[PBE+U] Cs₂CuCrO₄ in Cmc2₁, #36: a-axis lattice constant = 6.098 Å, length of lattice vector b = 12.72 Å, c = 8.295 Å